Computed values

amorphous Ga-Zn-O with Ga:Zn = 1:2, Zn atom (neighbours O at 1.92, 1.99 and 2.02 Å; H at 1.64 Å; nearest metal Zn at 2.90 Å; 1.64 Å from the defect) at interstitial H (charge -1; as H on metal; nearest metals Zn at 1.6 Å, Zn at 1.7 Å, Zn at 2.9 Å, Ga at 3.0 Å and Zn at 3.2 Å) by LAK ΔSCF on r²SCAN geometries (remark: not checked against measurements; a learned potential made the glass; usually not the lowest form at this charge; without the cell's charged background, about 0.2 eV higher per unit of positive charge) → core-level Zn 2p binding-energy shift (relative to its element's mean in the defect-free film) 0.27 eV
non-crystalline In–Ga–Zn oxide with [In]:[Ga]:[Zn] = 2:1:2, Zn atom (neighbours O at 1.93, 2.03, 2.05 and 2.14 Å; H at 1.79 Å; nearest metal Zn at 2.88 Å; 1.79 Å from the defect) at interstitial H (charge -1; as H on metal; nearest metals Zn at 1.8 Å, In at 1.8 Å, Zn at 3.0 Å, Ga at 3.0 Å and In at 3.0 Å) by r²SCAN ΔSCF (remark: not checked against measurements; a learned potential made the glass; usually not the lowest form at this charge; includes a lasting rearrangement of the glass; without the cell's charged background, about 0.2 eV higher per unit of positive charge) → core-level Zn 2p binding-energy shift (relative to its element's mean in the defect-free film) -0.07 eV